* orthorhombic tungsten ditelluride: rVV10 energy of formation -0.01 eV per atom [measured: formation enthalpy -38 kJ/mol (single crystal, 298.15 K, fluorine combustion calorimetry)]
* C3N3NbZr5 in #156: MACE-MPA-0 (machine-learned potential) (remark: without LO-TO splitting) top optical phonon 558 cm⁻¹